DFT results

LaAgCuZn3 in P-6m2, neutral Zn vacancy, 36-atom cell by r2SCAN+SOC → density of states within about 0.4 eV of the Fermi energy 0.488 states/eV per atom
Mo1 V11 in Immm, no. 71 by DFT-PBEsol → density of states within about 0.4 eV of the Fermi energy 1.505 states/eV per atom, G_Hill 45.24 GPa, Young's modulus (Voigt–Reuss–Hill average) 126.4 GPa, polycrystalline Poisson's ratio ν (Hill average) 0.397, polycrystalline longitudinal elastic wave velocity v_l 6.180 km/s, isotropic aggregate V_S 2.558 km/s